| crystal | space group | system | lab value | theory | remark | result |
|---|---|---|---|---|---|---|
| Al<sub>2</sub>VTi | P4/mmm, no. 123 | neutral missing aluminum atom, 36-atom cell | - | rev-vdW-DF2 | - | near-Fermi-level density of states (DOS, window half-width ≈ 0.4 eV) 0.846 states/eV per atom |
| Cr5Mn | - | (100) film, about 13 Å thick ({100} on the underlying cubic axes), with Fe for the outermost Cr | - | DFT-r2SCAN | doubtful: the cells may be in different spin or electronic states, so their differences needn't come from the stated change | net spin moment 1.08 μB/atom |
| Bi<sub>3</sub>GaHf<sub>2</sub> | P-4m2, no. 115 | neutral missing bismuth atom (5-fold site), 24-atom cell | - | DFT-PBEsol | - | near-Fermi-level density of states (DOS, window half-width ≈ 0.4 eV) 0.502 states/eV per atom |
| Pt<sub>5</sub>Pd<sub>3</sub>Mo<sub>4</sub> | C2, no. 5 | - | - | DFT-r2SCAN | - | E<sub>f</sub> -0.30 eV per atom |
| PtLaBN (100) | P4/nmm, no. 129 | 7.6 Å film | - | DFT-PBEsol | - | near-Fermi-level density of states (DOS, window half-width ≈ 0.2 eV) 0.491 states/eV per atom |
| Nb<sub>2</sub>Zr<sub>3</sub>N<sub>5</sub> (100) | C2/m, no. 12 | 13.8 Å film | - | DFT-HSE06 | - | computed E<sub>gap</sub> 0.00 eV |
| Ag<sub>6</sub>Y<sub>2</sub>Ca (10-10) | P6/mmm, no. 191 | 21.0 Å film | - | optPBE-vdW | - | near-Fermi-level density of states (DOS, window half-width ≈ 0.2 eV) 0.692 states/eV per atom |
| Co<sub>6</sub>BSn<sub>2</sub> | Fm-3m, no. 225 | - | - | PBEsol+DMFT | - | maximum long-time d-shell magnetic moment in the paramagnetic phase 0.339 Bohr magnetons; max. instantaneous d moment 1.444 Bohr magnetons; quasiparticle mass enhancement 1.693 |
| Li2H6S3O | Cm | - | - | rev-vdW-DF2 | - | atomic volume 13.7 Å³ per atom |
| Hf5Te4 | I4/m | (110) surface, 22.5 Å film | - | DFT-r2SCAN | - | near-Fermi-level density of states (DOS, window half-width ≈ 0.2 eV) 0.501 states/eV per atom |
| Li2HOCl | P4mm | sheet, 3 layers | - | DFT (LDA) | doubtful | WF 8.66 eV |
| L12 Pd<sub>3</sub>Fe | - | - | ordered moment 2.7 μB (Cu3Au type, for Fe) | vdW-DF-cx | - | near-Fermi-level density of states (DOS, window half-width ≈ 0.4 eV) 1.011 states/eV per atom; electron spin polarization in an energy window around E<sub>F</sub> -51.84 %; largest atomic spin magnetic moment 3.331 Bohr magnetons |
| NiPd<sub>2</sub>VGe<sub>2</sub> | P2<sub>1</sub>/m, no. 11 | - | - | HSEsol | - | near-Fermi-level density of states (DOS, window half-width ≈ 0.4 eV) 0.410 states/eV per atom |
| VTaHfC<sub>2</sub> (11-20) | R3m, no. 160 | 7.8 Å film | - | DFT-HSE06 | doubtful: it includes the strain energy of another functional's geometry | surface formation energy 3.22 J m-2 |
| CoNiAl3 | Imm2 | (010) surface, 5.5 Å film | - | DFT-PBEsol | - | WF 4.49 eV |
| L12 Pt<sub>3</sub>Mn (311) | Pm-3m, no. 221 | 4.7 Å film | - | DFT-HSE06 | doubtful: the result may have an error that comes from the set-up or the analysis | largest atomic spin magnetic moment 4.356 Bohr magnetons |
| NbTiO<sub>4</sub> (100) | Pmma, no. 51 | 3.9 Å film | - | N12 | - | net spin moment 0.16 μB/atom |
| 2H-niobium(IV) selenide | - | molybdenum at the niobium position, 1 in 8 | - | PBEsol+DMFT | - | maximum long-time d-shell magnetic moment in the paramagnetic phase 0.359 Bohr magnetons; max. instantaneous d moment 1.806 Bohr magnetons |
| Pb4GeTe5 | I4 | (110) surface, 14.2 Å film | - | DFT (LDA) | doubtful: it includes the strain energy of another functional's geometry | surface formation energy 0.38 J m-2 |
| RhNaK<sub>2</sub>F<sub>6</sub> (110) | Fm-3m, no. 225 | 11.8 Å film | - | DFT-HSE06 | - | electron affinity χ 2.56 eV |
| NiRuSi | Pnma, no. 62 | - | - | r2SCAN-L | doubtful: it includes the strain energy of another functional's geometry | E<sub>f</sub> -0.46 eV per atom |
| In2GaPAs2 | P3m1 | neutral Ga-on-In antisite (site 1 of 4), 48-atom cell | - | DFT-HSE06 | - | computed width of the largest electronic gap close to E<sub>F</sub> 0.523 eV; computed E<sub>gap</sub> (HOMO-LUMO) 0.523 eV |
| Cu<sub>2</sub>Ni<sub>5</sub>Co<sub>3</sub> | P3m1, no. 156 | - | - | DFT-r2SCAN | - | a-axis length 2.469 Å; length of lattice vector c 20.42 Å |
| Rh<sub>9</sub>Ta<sub>2</sub>Pu | P-3m1, no. 164 | - | - | PET-OMat-S (machine-learned potential) | - | E<sub>f</sub> -0.47 eV per atom |
| Ni<sub>3</sub>PdPt<sub>2</sub> (11-20) | P3m1, no. 156 | 4.0 Å film | - | DFT-PBEsol | - | net spin moment 0.65 μB/atom |
| ordered Na<sub>0.75</sub>Li<sub>0.25</sub>H<sub>3</sub>Si<sub>2</sub>O<sub>6</sub> | P1, no. 1 | - | - | DFT-PBEsol | doubtful: the cell isn't fully relaxed | compression modulus 44 GPa |
| Al5Ge | Cmmm | neutral Ge-on-Al antisite (site 3 of 3), 36-atom cell, Al-rich | - | r2SCAN+rVV10 | doubtful: it includes the strain energy of another functional's geometry | defect formation energy -0.08 eV |
| Sn<sub>2</sub>VTiS<sub>8</sub> | C2/m, no. 12 | neutral native titanium interstitial, 24-atom cell | - | DFT-HSE06 | - | net μ<sub>spin</sub> per cell 4.68 Bohr magnetons; largest atomic spin magnetic moment 1.908 Bohr magnetons |
| Bi<sub>3</sub>AsSe<sub>3</sub>O<sub>4</sub> | Amm2, no. 38 | - | - | SevenNet-l3i5 (machine-learned potential) | - | E<sub>f</sub> -0.77 eV per atom |
| TaPd | P4/nmm | (100) surface, 4.9 Å film | - | DFT-HSE06 | - | computed E<sub>gap</sub> 0.00 eV |
| Ni<sub>2</sub>Pd<sub>3</sub>Fe<sub>3</sub>Mn<sub>2</sub> | P4mm, no. 99 | - | - | SevenNet-0 (machine-learned potential) | not the ground state; doubtful: it relaxed to a cell whose proportions differ from the given one's by over 8% | G<sub>Hill</sub> 55.25 GPa; Young's modulus (Voigt–Reuss–Hill average) 145.8 GPa; elastic stiffness c11 281.3 GPa; elastic stiffness c12 63.25 GPa; elastic stiffness c13 81.82 GPa; elastic stiffness c33 203.0 GPa |
| KTi2F7 | Cmmm | neutral Ti interstitial, 30-atom cell | - | DFT-r2SCAN | doubtful: the cell may not be fully relaxed | near-Fermi-level density of states (DOS, window half-width ≈ 0.4 eV) 0.238 states/eV per atom; electron spin polarization in an energy window around E<sub>F</sub> 89.65 %; largest atomic spin magnetic moment 1.422 Bohr magnetons |